With PBEsol, we obtain for a neutral Pt vacancy in Fe3CoPtNi3 (Fmmm) (32-atom cell) a mean outward shift of the defect site's first shell of neighbours of -0.065 Å and a largest shift of a host atom of 0.094 Å. With PBEsol, we obtain for neutral Ga on the Ti site (GaTi) in Ga<sub>2</sub>Ti<sub>2</sub>O<sub>7</sub> (P2<sub>1</sub>/c) (44-atom cell) a mean outward shift of the defect site's first shell of neighbours of 0.025 Å and a largest shift of a host atom of 0.132 Å. With PBEsol, we obtain for a neutral vacant Rb site (VRb) in Rb<sub>2</sub>PtH<sub>6</sub> (Fm-3m) (36-atom cell) a mean outward shift of the defect site's first shell of neighbours of 0.101 Å and a largest shift of a host atom of 0.132 Å. With r2SCAN, we obtain for a neutral vacant C site (VC) (4-fold site) in WSiC<sub>2</sub> (R3m) (28-atom cell) a mean outward shift of the defect site's first shell of neighbours of 0.021 Å and a largest shift of a host atom of 0.567 Å. Calculations on neutral Sn on the Pt site (SnPt) (next to 6 Se) in SnPt<sub>2</sub>S<sub>2</sub>Se<sub>4</sub> (Cm) (36-atom cell) with r2SCAN+D3(BJ) yield a mean outward shift of the defect site's first shell of neighbours of 0.167 Å and a largest shift of a host atom of 0.224 Å. Calculations on a neutral vacant K site (VK) (12-fold site) in potassium carbonate (P2<sub>1</sub>/c) (24-atom cell) with r2SCAN yield a mean outward shift of the defect site's first shell of neighbours of 0.117 Å and a largest shift of a host atom of 0.384 Å. With r2SCAN, we obtain for a neutral vacant Y site (VY) (next to 1 Ga, 3 Se and 2 Te) in Y<sub>4</sub>GaTeSe<sub>2</sub> (P2/m) (32-atom cell) a mean outward shift of the defect site's first shell of neighbours of -0.004 Å and a largest shift of a host atom of 0.199 Å. Calculations on neutral Ti on the Pt site (TiPt) (site 4 of 4) in TiPt<sub>4</sub>Se<sub>8</sub>Te<sub>2</sub> (P3m1) (45-atom cell) with rVV10 yield a mean outward shift of the defect site's first shell of neighbours of 0.044 Å and a largest shift of a host atom of 0.137 Å. With r2SCAN, we obtain for a neutral Ni-on-Mg antisite in Mg6NiO8 (Fm-3m) (30-atom cell) a mean outward shift of the defect site's first shell of neighbours of 0.001 Å and a largest shift of a host atom of 0.012 Å. Calculations on a neutral vacant Si site (VSi) (site 4 of 6) in GeSi<sub>3</sub> (P3m1) (32-atom cell) with PBEsol yield a mean outward shift of the defect site's first shell of neighbours of -0.063 Å and a largest shift of a host atom of 0.370 Å. Calculations on a neutral Al-on-Ga antisite in BaZnGa2Al (I-4m2) (25-atom cell) with r2SCAN yield a mean outward shift of the defect site's first shell of neighbours of 0.016 Å and a largest shift of a host atom of 0.042 Å. With r2SCAN, we obtain for a neutral vacant Hf site (VHf) (next to 1 C and 3 N) in Hf<sub>2</sub>CN (R3m) (28-atom cell) a mean outward shift of the defect site's first shell of neighbours of 0.374 Å and a largest shift of a host atom of 0.475 Å.